Simulation summary

## B4CrSc (Cmmm)
DFT (PBE) results
mass density: 4.33 g/cm³
cohesive energy: 6.24 eV per atom
N(EF): 0.07 per eV per atom

## manganese selenite (Ima2)
r2SCAN+U results
mass density: 3.89 g/cm³